Within DFT-r2SCAN, MgCdSi [P2/m] is found to have a volume per atom of 20.8 Å3/atom.

Within DFT-HSE06, Cu₃GaIr₄Os₂Ta₂S₁₆ [I-42m] is found to have a volume per atom of 17.5 Å3/atom.

Within DFT-r2SCAN, Ba₃BiSnO₄ [P4/nmm] (ISPIN = 1) is found to have a volume per atom of 21.6 Å3/atom.

Within r2SCAN+rVV10, NiMnS₂ [I-42d] is found to have a volume per atom of 18.2 Å3/atom.

Within DFT-r2SCAN, Zr₃N [Cmmm] is found to have a volume per atom of 18.2 Å3/atom.

Within DFT-r2SCAN, Nb₇B₂ [Cmmm] is found to have a volume per atom of 15.1 Å3/atom.

SrV₂O₄Se₂ [P1] was studied in DFT-r2SCAN, where its volume per atom equals 17.1 Å3/atom.

Within DFT-r2SCAN, Ti₂Zn₃Sn [Pmmm] is found to have a volume per atom of 16.1 Å3/atom.

Mg₂HfCrC₂N₂ [P6₃/mmc] was studied in DFT-r2SCAN, where its volume per atom equals 10.7 Å3/atom.

SrSnNbN₃ [P2₁/m] was studied in DFT-r2SCAN, where its volume per atom equals 17.4 Å3/atom.

CrMoF₇ [C2] was studied in HSE06+D3, where its volume per atom equals 12.9 Å3/atom.

Hf₃B [Pnma] was studied in DFT-r2SCAN, where its volume per atom equals 17.7 Å3/atom.